Simulation summary

compound	functional	ρ [g/cm3]	decomposition energy ΔEd (compound minus competing phases) [meV/atom]	cohesive energy Ec [eV atom⁻¹]	measured
tarapacaite (K₂CrO₄)	r²SCAN+rVV10	2.88	-169	4.61	density 2730 kg/m³ (298 K)